{"compound": "Ca4 F14 Zn3", "space_group": "P-62m", "method": "DFT (r2SCAN)", "3d-projected electron count per Zn site in the occupied bands": 9.9, "VBM-referenced center of mass of the occupied Zn 3d partial DOS [eV]": -2.95, "2p-projected electron count per F site in the occupied bands": 5.8, "VBM-referenced center of mass of the occupied F 2p partial DOS [eV]": -2.27}
{"compound": "Ag3 Ba2 Pd1 Sb4", "space_group": "P-4m2", "method": "r2SCAN+rVV10", "5p-projected electron count per Ba site in the occupied bands": 6.0, "DOS-weighted average of E − EF over occupied Ba 5p states [eV]": -13.73, "4d-projected electron count per Pd site in the occupied bands": 9.5, "DOS-weighted average of E − EF over occupied Pd 4d states [eV]": -2.73, "4d-projected electron count per Ag site in the occupied bands": 9.8, "DOS-weighted average of E − EF over occupied Ag 4d states [eV]": -5.21}
{"compound": "Ga1 Ge5 Mn6 Zr1", "space_group": "P-6m2", "method": "DFT (r2SCAN)", "4p-projected electron count per Ga site in the occupied bands": 2.5, "DOS-weighted average of E − EF over occupied Ga 4p states [eV]": -3.17, "4s-projected electron count per Ge site in the occupied bands": 1.4, "DOS-weighted average of E − EF over occupied Ge 4s states [eV]": -8.87, "4p-projected electron count per Ge site in the occupied bands": 2.9, "DOS-weighted average of E − EF over occupied Ge 4p states [eV]": -3.58}
{"compound": "MgCu4Ge2", "space_group": "R-3m", "method": "DFT (r2SCAN)", "3d-projected electron count per Cu site in the occupied bands": 9.8, "DOS-weighted average of E − EF over occupied Cu 3d states [eV]": -3.34, "4s-projected electron count per Ge site in the occupied bands": 1.7, "DOS-weighted average of E − EF over occupied Ge 4s states [eV]": -8.84, "4p-projected electron count per Ge site in the occupied bands": 3.7, "DOS-weighted average of E − EF over occupied Ge 4p states [eV]": -3.38}
{"compound": "Fe1 O24 P6 Ti5", "space_group": "P1", "method": "r2SCAN+U", "3d-projected electron count per Fe site in the occupied bands": 6.1, "VBM-referenced center of mass of the occupied Fe 3d partial DOS [eV]": -3.50, "3d-projected electron count per Ti site in the occupied bands": 2.0, "VBM-referenced center of mass of the occupied Ti 3d partial DOS [eV]": -4.12, "3p-projected electron count per P site in the occupied bands": 1.0, "VBM-referenced center of mass of the occupied P 3p partial DOS [eV]": -7.61}
{"compound": "Ga1 Ge1 Ir4 Zn2", "space_group": "P4/mmm", "method": "DFT (r2SCAN)", "4p-projected electron count per Ga site in the occupied bands": 2.5, "DOS-weighted average of E − EF over occupied Ga 4p states [eV]": -5.14, "4s-projected electron count per Ge site in the occupied bands": 1.4, "DOS-weighted average of E − EF over occupied Ge 4s states [eV]": -10.72, "4p-projected electron count per Ge site in the occupied bands": 2.9, "DOS-weighted average of E − EF over occupied Ge 4p states [eV]": -5.73}
{"compound": "Bi7 In12 Sn1", "space_group": "R-3", "method": "r2SCAN+rVV10", "5s-projected electron count per In site in the occupied bands": 1.3, "DOS-weighted average of E − EF over occupied In 5s states [eV]": -4.73, "5p-projected electron count per In site in the occupied bands": 1.7, "5s-projected electron count per Sn site in the occupied bands": 1.7, "DOS-weighted average of E − EF over occupied Sn 5s states [eV]": -6.44, "5p-projected electron count per Sn site in the occupied bands": 2.2}
{"compound": "Ac2 O6 Se1", "space_group": "Fm-3m", "method": "DFT (r2SCAN)", "6d-projected electron count per Ac site in the occupied bands": 1.0, "VBM-referenced center of mass of the occupied Ac 6d partial DOS [eV]": -2.32, "5f-projected electron count per Ac site in the occupied bands": 0.4, "VBM-referenced center of mass of the occupied Ac 5f partial DOS [eV]": -1.98, "4p-projected electron count per Se site in the occupied bands": 1.4, "VBM-referenced center of mass of the occupied Se 4p partial DOS [eV]": -5.49}
{"compound": "Er10Ru10C19", "space_group": "Cm", "method": "DFT (r2SCAN)", "5d-projected electron count per Er site in the occupied bands": 2.0, "DOS-weighted average of E − EF over occupied Er 5d states [eV]": -3.79, "4d-projected electron count per Ru site in the occupied bands": 7.1, "DOS-weighted average of E − EF over occupied Ru 4d states [eV]": -2.65, "2p-projected electron count per C site in the occupied bands": 3.2, "DOS-weighted average of E − EF over occupied C 2p states [eV]": -5.28}
{"compound": "K4 La1 Te8 Y3", "space_group": "R-3m", "method": "r2SCAN+rVV10", "5s-projected electron count per Te site in the occupied bands": 1.7, "VBM-referenced center of mass of the occupied Te 5s partial DOS [eV]": -9.99, "5p-projected electron count per Te site in the occupied bands": 4.8, "VBM-referenced center of mass of the occupied Te 5p partial DOS [eV]": -1.58}
{"compound": "Cs2Pb2Si2O7", "space_group": "P-3m1", "method": "DFT (r2SCAN)", "3p-projected electron count per Si site in the occupied bands": 0.9, "VBM-referenced center of mass of the occupied Si 3p partial DOS [eV]": -3.79, "2p-projected electron count per O site in the occupied bands": 5.1, "VBM-referenced center of mass of the occupied O 2p partial DOS [eV]": -2.07}
{"compound": "Ga23O27N5", "space_group": "P1", "method": "DFT (r2SCAN)", "2p-projected electron count per N site in the occupied bands": 4.3, "VBM-referenced center of mass of the occupied N 2p partial DOS [eV]": -2.63}
{"compound": "C4 N3 O1 Zr8", "space_group": "R-3m", "method": "DFT (r2SCAN)", "2p-projected electron count per N site in the occupied bands": 4.2, "DOS-weighted average of E − EF over occupied N 2p states [eV]": -4.77}
{"compound": "Co1 Mo1 O6 Sr2", "space_group": "Fm-3m", "method": "r2SCAN+U", "3d-projected electron count per Co site in the occupied bands": 7.1, "VBM-referenced center of mass of the occupied Co 3d partial DOS [eV]": -2.63, "4d-projected electron count per Mo site in the occupied bands": 3.3, "VBM-referenced center of mass of the occupied Mo 4d partial DOS [eV]": -5.20, "2p-projected electron count per O site in the occupied bands": 5.1, "VBM-referenced center of mass of the occupied O 2p partial DOS [eV]": -3.12}
{"compound": "Ga1 Ni1 Pd1 Zn1", "space_group": "F-43m", "method": "DFT (r2SCAN)", "3d-projected electron count per Ni site in the occupied bands": 9.0, "DOS-weighted average of E − EF over occupied Ni 3d states [eV]": -1.76, "4d-projected electron count per Pd site in the occupied bands": 9.4, "DOS-weighted average of E − EF over occupied Pd 4d states [eV]": -3.91, "3d-projected electron count per Zn site in the occupied bands": 10, "DOS-weighted average of E − EF over occupied Zn 3d states [eV]": -7.70}
{"compound": "Ca1 O6 Sc4", "space_group": "Cmcm", "method": "DFT (r2SCAN)", "3d-projected electron count per Sc site in the occupied bands": 1.5, "DOS-weighted average of E − EF over occupied Sc 3d states [eV]": -5.11, "2p-projected electron count per O site in the occupied bands": 5.0, "DOS-weighted average of E − EF over occupied O 2p states [eV]": -6.42}